{"compound": "Cd2Zn4S5Te", "space_group": "P3, #143", "method": "PBEsol", "hole effective mass (harmonic mean over directions) [m_0]": 0.347}
{"compound": "Cs2KHS2O8", "space_group": "C2/m, #12", "system": "on the lattice of Cs2KHSe2O8", "method": "r²SCAN+D3(BJ)-ATM", "remark": "doubtful", "hole effective mass (harmonic mean over directions) [m_0]": 7.345}
{"compound": "C6H4N2Se", "space_group": "P21/c, #14", "system": "at 6 GPa", "method": "rev-vdW-DF2", "hole effective mass (harmonic mean over directions) [m_0]": 3.196}
{"compound": "Cu2NbVO6", "space_group": "R3", "system": "-4.5% uniaxial strain along [0001]", "method": "EV93", "remark": "doubtful", "hole effective mass (harmonic mean over directions) [m_0]": 3.046}
{"compound": "zinc-blende BeS", "space_group": "F-43m, #216", "system": "+1% biaxial strain in the (001) plane", "method": "PBEsol", "hole effective mass (harmonic mean over directions) [m_0]": 0.493, "strain-induced change in total energy [meV per atom]": 1.315, "average in-plane stress (σxx + σyy)/2 (tensile > 0) [GPa]": 1.669}
{"compound": "SrMoO4", "space_group": "I41/amd, #141", "method": "LAK", "remark": "doubtful", "hole effective mass (harmonic mean over directions) [m_0]": 9.126}
{"compound": "InAl3P4", "space_group": "Amm2", "method": "MVS", "hole effective mass (harmonic mean over directions) [m_0]": 0.371}
{"compound": "C13H10N4Se5", "space_group": "C2, #5", "method": "r²SCAN+D3(BJ)", "remark": "doubtful: the cells may differ in a second way, such as a distortion that only some of them made, so their differences needn't come from the stated change", "hole effective mass (harmonic mean over directions) [m_0]": 1.198}
{"compound": "Ge2ZrF8", "space_group": "C2/m, #12", "system": "+0.5% uniaxial strain along [010]", "method": "r²SCAN+rVV10", "remark": "doubtful", "hole effective mass (harmonic mean over directions) [m_0]": 1.572}
{"compound": "C3BrN", "space_group": "P21/m, #11", "system": "at 3 GPa", "method": "rev-vdW-DF2", "remark": "doubtful", "hole effective mass (harmonic mean over directions) [m_0]": 1.058}
{"compound": "OsN3O3Br", "space_group": "P63mc", "method": "rVV10", "remark": "doubtful: two programs disagree under rVV10", "hole effective mass (harmonic mean over directions) [m_0]": 1.511}
{"compound": "Al4Si3GeO14", "space_group": "R-3m", "method": "mBJ", "hole effective mass (harmonic mean over directions) [m_0]": 1.324}
{"compound": "Be2Zn2STe3", "space_group": "Pmm2, #25", "system": "at 1 GPa", "method": "PBEsol", "hole effective mass (harmonic mean over directions) [m_0]": 0.283, "optical transition energy (median) [eV]": 5.025}
{"compound": "C2As2O6S2", "space_group": "C2/c", "system": "at 6 GPa", "method": "r²SCAN+D4+SOC", "hole effective mass (harmonic mean over directions) [m_0]": 0.816}
{"compound": "Lu2Ge2O5", "space_group": "P-3m1, #164", "system": "on the lattice of Sc2Ge2O5", "method": "PBEsol", "hole effective mass (harmonic mean over directions) [m_0]": 1.097}
{"compound": "BeHg2Zn2Se5", "space_group": "R3m, #160", "method": "r²SCAN+rVV10", "hole effective mass (harmonic mean over directions) [m_0]": 0.183}
{"compound": "Cs4BeAsP", "space_group": "R3m, #160", "method": "WC", "hole effective mass (harmonic mean over directions) [m_0]": 1.074}
{"compound": "monoclinic benzene (C6H6)", "space_group": "P21/c, #14", "system": "-3% biaxial strain in the (001) plane", "method": "HSE06+D3", "remark": "doubtful", "hole effective mass (harmonic mean over directions) [m_0]": 2.188}
{"compound": "Sr2CdO3", "space_group": "I4/mmm, #139", "method": "MS2", "remark": "doubtful", "hole effective mass (harmonic mean over directions) [m_0]": 1.421}
{"compound": "Ag3BrI2", "space_group": "Imm2", "method": "MS-PBEl", "hole effective mass (harmonic mean over directions) [m_0]": 0.540}
{"compound": "CdHfO3", "space_group": "R-3, #148", "method": "PBEsol", "remark": "doubtful", "hole effective mass (harmonic mean over directions) [m_0]": 1.914}
{"compound": "Mn2RuC6N6", "space_group": "P-31m, #162", "method": "r2SCAN", "remark": "doubtful", "hole effective mass (harmonic mean over directions) [m_0]": 1.450}
{"compound": "bromoform (CHBr3)", "space_group": "P63, #173", "system": "at 4 GPa", "method": "mBEEF", "remark": "doubtful", "hole effective mass (harmonic mean over directions) [m_0]": 1.071}
{"compound": "Pb4Sn3Te7", "space_group": "R3m, #160", "method": "PBEsol", "remark": "doubtful: the gap is so narrow that the bands may be inverted", "hole effective mass (harmonic mean over directions) [m_0]": 0.063}
{"compound": "TiSi4C5", "space_group": "R3m, #160", "method": "r2SCAN", "hole effective mass (harmonic mean over directions) [m_0]": 0.842}
{"compound": "Y2ScGaO6", "space_group": "R-3, #148", "method": "r2SCAN", "remark": "doubtful", "hole effective mass (harmonic mean over directions) [m_0]": 1.564}
{"compound": "C2H9N4O4As", "space_group": "Cc, #9", "method": "r²SCAN+rVV10", "remark": "doubtful", "hole effective mass (harmonic mean over directions) [m_0]": 4.156}
{"compound": "C9H5N", "space_group": "P-1, #2", "system": "at 1.5 GPa", "method": "r²SCAN+D3(BJ)", "hole effective mass (harmonic mean over directions) [m_0]": 3.216}
{"compound": "BaMg2P2", "space_group": "I4/mmm, #139", "method": "TASK", "hole effective mass (harmonic mean over directions) [m_0]": 0.553}
{"compound": "Ca2SrUO6", "space_group": "R-3, #148", "method": "PBEsol+U+D4", "remark": "doubtful", "hole effective mass (harmonic mean over directions) [m_0]": 2.200}
{"compound": "ScAl2GaN4", "space_group": "Cmmm, #65", "method": "r2SCAN", "hole effective mass (harmonic mean over directions) [m_0]": 0.601}
{"compound": "Sn3GeO8", "space_group": "Pmmm, #47", "system": "-1% biaxial strain in the (010) plane", "method": "PBEsol", "hole effective mass (harmonic mean over directions) [m_0]": 1.478, "strain-induced change in total energy [meV per atom]": 4.096, "average in-plane stress (σxx + σyy)/2 (tensile > 0) [GPa]": -5.352}